Task: estimate the r2SCAN result for orthorhombic Nb3Ti3Ge4 in Amm2.
Answer: mean net atomic charge of Ti from Bader analysis 1.23 e, mean net atomic charge of Nb from Bader analysis 0.56 e and mean net atomic charge of Ge from Bader analysis -1.34 e

Task: estimate the r2SCAN result for monoclinic ZnAu4Ba8 in C2/m.
Answer: mean net atomic charge of Ba from Bader analysis 0.92 e, mean net atomic charge of Au from Bader analysis -1.46 e and mean net atomic charge of Zn from Bader analysis -1.51 e

Task: estimate the r2SCAN+U result for ZnCr2O6 in C2/m.
Answer: mean net atomic charge of Zn from Bader analysis 1.46 e, mean net atomic charge of Cr from Bader analysis 2.15 e and mean net atomic charge of O from Bader analysis -0.96 e

Task: estimate the r2SCAN+rVV10 result for monoclinic Tm11Cs3Te18 in C2/m.
Answer: mean net atomic charge of Cs from Bader analysis 0.80 e, mean net atomic charge of Tm from Bader analysis 1.79 e and mean net atomic charge of Te from Bader analysis -1.22 e

Q: What does r2SCAN give for monoclinic YLiO2?
A: The mean net atomic charge of Li from Bader analysis is 0.89 e, the mean net atomic charge of Y from Bader analysis is 2.19 e and the mean net atomic charge of O from Bader analysis is -1.54 e.

Task: estimate the r2SCAN result for triclinic CuAg5F6 in P-1.
Answer: mean net atomic charge of Ag from Bader analysis 0.62 e, mean net atomic charge of Cu from Bader analysis 1.36 e and mean net atomic charge of F from Bader analysis -0.74 e

Task: estimate the r2SCAN+U result for orthorhombic Mo3SrBa4O12 in Immm.
Answer: mean net atomic charge of Ba from Bader analysis 1.60 e, mean net atomic charge of Sr from Bader analysis 1.55 e, mean net atomic charge of Mo from Bader analysis 2.53 e and mean net atomic charge of O from Bader analysis -1.29 e

Task: estimate the r2SCAN result for Hf2ZrSb in Cmcm.
Answer: mean net atomic charge of Hf from Bader analysis 0.42 e, mean net atomic charge of Zr from Bader analysis 0.99 e and mean net atomic charge of Sb from Bader analysis -1.82 e

Q: What does r2SCAN give for CaAgAs in P4/nmm?
A: The mean net atomic charge of Ca from Bader analysis is 1.41 e, the mean net atomic charge of Ag from Bader analysis is -0.04 e and the mean net atomic charge of As from Bader analysis is -1.37 e.

Q: What does r2SCAN+rVV10 give for NaCaAcBr6 in P-31c?
A: The mean net atomic charge of Na from Bader analysis is 0.89 e, the mean net atomic charge of Ca from Bader analysis is 1.56 e, the mean net atomic charge of Ac from Bader analysis is 2.18 e and the mean net atomic charge of Br from Bader analysis is -0.77 e.

Q: What does r2SCAN+rVV10 give for hexagonal Pt2BiTe2 in P63/mmc?
A: The mean net atomic charge of Bi from Bader analysis is 0.76 e, the mean net atomic charge of Pt from Bader analysis is -0.60 e and the mean net atomic charge of Te from Bader analysis is 0.22 e.

Q: What does r2SCAN give for tetragonal Zn5MgLa4 in P4/mmm?
A: The mean net atomic charge of La from Bader analysis is 1.10 e, the mean net atomic charge of Mg from Bader analysis is 1.39 e and the mean net atomic charge of Zn from Bader analysis is -1.16 e.